Compound & Space group & Case & Method & Calculated smallest direct gap [eV] \\
\hline
In2Al2PAs3 & P-4m2 & - & HSE12 & 1.961 \\
CaMgGe & F-43m & on the lattice of CaMgSi & PBEsol+D3 & 1.099 \\
BaMg2AsSb & P3m1 & - & WC & 0.907 \\
SnSi7 & I-42m & at 2 GPa & PBE0 & 1.764 \\